At the DD-PBE0 on HSE06 geometries level, a gallium–iron defect pair (Ga_Si–Feᵢ) in c-Si (charge 0, spin 3/2, about C3v symmetry, nucleus: Si with 3 Si at 2.35 to 2.39 Å, 1 Ga at 2.44 Å and 1 Fe at 2.69 Å, 2.69 Å from the atom with the most spin, mean of 3 alike) (remark: the isotropic part lacks core polarization) shows a ²⁹Si isotropic hf coupling (Axx + Ayy + Azz)/3 of -9.93 MHz and a ²⁹Si dipolar hyperfine coupling T (A∥ = a_iso + 2T) of -1.56 MHz.